Crystal, Symmetry, Method, Energy relative to the P6422 structure [meV/atom]
CO2 (carbon dioxide), No. 154, PW91, -159.1
beta-quartz silicon(IV) oxide, -, BKS (force field), 0.00
tetragonal tungsten silicide, -, PET-OMat-S (machine-learned potential), -66.97